{"compound": "triclinic C₁₀H₁₂O₁₄Y₂", "space_group": "P1̄", "method": "r2SCAN+rVV10 shifted to the HSE06 gap", "n(0)": 1.64, "clamped-ion dielectric permittivity ε(∞)": 2.69, "n at 589 nm": 1.66, "optical birefringence (λ → ∞)": 0.107, "double refraction for 589 nm light": 0.115, "Abbe's number": 57}
{"compound": "tetragonal La₄AgAl₃", "space_group": "P4/mmm", "method": "r²SCAN", "atomic volume [Å^3/atom]": 27.6}
{"compound": "monoclinic C₁₂H₁₀CdN₂O₈", "space_group": "P2/c", "method": "HSE", "calculated E_g [eV]": 3.53}
{"compound": "tetragonal CsRb₂ZnCl₅", "space_group": "I4/mcm", "method": "r2SCAN+rVV10", "E_f [eV/atom]": -2.09}
{"compound": "rhombohedral RaPdF₆", "space_group": "R3̄m", "method": "r²SCAN", "m_h (∥ ab) [m_0]": 5.6, "hole effective mass along c [m_0]": 12}
{"compound": "orthorhombic Ni₆AlB₂", "space_group": "Immm", "method": "r²SCAN", "elastic stiffness constant C11 [GPa]": 342, "elastic stiffness constant C12 [GPa]": 173, "elastic stiffness constant C13 [GPa]": 160, "elastic stiffness constant C22 [GPa]": 332, "elastic stiffness constant C23 [GPa]": 159, "elastic stiffness constant C33 [GPa]": 363}
{"compound": "tetragonal Sc₂CrRu₅B₂", "space_group": "P4/mbm", "method": "r²SCAN", "Sc-site V_zz [×10²¹ V/m²]": 2.36, "η of the EFG at Sc": 0.98, "magnitude of the Sc quadrupole coupling constant [MHz]": 12.5, "highest nuclear quadrupole resonance frequency of scandium [MHz]": 2.41, "Cr-site V_zz [×10²¹ V/m²]": -0.81, "η of the EFG at Cr": 0.00}
{"compound": "YMg8Zn4", "space_group": "I4/mmm", "method": "r²SCAN", "resistivity–mean free path product along the worst axis [×10⁻¹⁶ Ω m²]": 21.7}
{"compound": "rhombohedral Y₆CmO₁₂", "space_group": "R3̄", "method": "r²SCAN", "total magnetic moment [μB per formula unit]": 4, "net magnetization [T]": 0.18}
{"compound": "tetragonal SrIn₃Al", "space_group": "I4mm", "method": "r²SCAN", "density of states at the Fermi level [per eV per atom]": 0.19}
{"compound": "monoclinic Hf₂Au₆Ga", "space_group": "C2/m", "method": "r²SCAN", "imaginary part of the dielectric constant due to interband transitions at 3 eV": 15, "imaginary part of the dielectric constant due to interband transitions at 5 eV": 9.5}
{"compound": "orthorhombic Zn₂Sn", "space_group": "Cmcm", "method": "r²SCAN", "real part ε_1 of the complex permittivity for 633 nm light": -39, "Im(ε) at 633 nm": 32}